Within r2SCAN meta-GGA, RhLi2Si [F-43m, #216] is found to have an electrical resistivity at 300 K of 10.9 μΩ cm. Cu2Sr2KI2 [P-6m2, #187] was studied in DFT (PBEsol), where its electrical resistivity at 300 K equals 27.9 μΩ cm. Within DFT (PBEsol), GaNi2Si3 [P-4m2, #115] is found to have an electrical resistivity at 300 K of 7.0 μΩ cm. rock-salt HfC [Fm-3m, #225] was studied in DFT (PBEsol), where its electrical resistivity at 300 K equals 13.3 μΩ cm. In the lab, it shows a resistivity of 40 μΩ cm (ceramic). Within r2SCAN meta-GGA, Ru2ThGe2 [I4/mmm, #139] is found to have an electrical resistivity at 300 K of 22.6 μΩ cm. Within r2SCAN meta-GGA, 1H-AlCaSi [P-6m2, #187] is found to have an electrical resistivity at 300 K of 47.0 μΩ cm. Within DFT (PBEsol), PtCu [P63/mmc] is found to have an electrical resistivity at 300 K of 3.9 μΩ cm. Within r2SCAN meta-GGA, HgSc3O [Pm-3m, #221] is found to have an electrical resistivity at 300 K of 24.4 μΩ cm. Within DFT (PBEsol), Ga2Ru [I4/mmm, #139] is found to have an electrical resistivity at 300 K of 27.6 μΩ cm. Within r2SCAN meta-GGA, ScBeC [P-6m2] is found to have an electrical resistivity at 300 K of 14.4 μΩ cm. Within DFT (PBEsol), CaF [P4/nmm, #129] is found to have an electrical resistivity at 300 K of 7.1 μΩ cm. ReNb3 [Fm-3m, #225] was studied in r2SCAN meta-GGA, where its electrical resistivity at 300 K equals 6.5 μΩ cm. Ir2BaB2 [I4/mmm, #139] was studied in r2SCAN meta-GGA, where its electrical resistivity at 300 K equals 27.8 μΩ cm. SnAlTh4 [I422, #97] was studied in r2SCAN meta-GGA, where its electrical resistivity at 300 K equals 39.1 μΩ cm. Al3NiLi2 [P-3m1, #164] was studied in DFT (PBEsol), where its electrical resistivity at 300 K equals 8.2 μΩ cm. ThPd2Ge2 [I4/mmm] was studied in DFT (PBEsol), where its electrical resistivity at 300 K equals 22.1 μΩ cm. Within DFT (PBEsol), Ba2PdPt [Pmma] is found to have an electrical resistivity at 300 K of 41.4 μΩ cm. Within r2SCAN meta-GGA, Sn3IrBa [I4mm, #107] is found to have an electrical resistivity at 300 K of 26.9 μΩ cm. Within DFT (PBEsol), RuNi2LaB2 [Cccm, #66] is found to have an electrical resistivity at 300 K of 26.6 μΩ cm. Within r2SCAN meta-GGA, Sc3Sb2S [P-3m1, #164] is found to have an electrical resistivity at 300 K of 40.0 μΩ cm. Zn3Pt5Mg2 [Pmmm, #47] was studied in r2SCAN meta-GGA, where its electrical resistivity at 300 K equals 3.8 μΩ cm. Within DFT (PBEsol), NiAs-type TiS is found to have an electrical resistivity at 300 K of 35.4 μΩ cm. Within DFT (PBEsol), AuNbTi [P4/nmm, #129] is found to have an electrical resistivity at 300 K of 25.3 μΩ cm. Within r2SCAN meta-GGA, ScIrSb [F-43m] is found to have an electrical resistivity at 300 K of 28.8 μΩ cm.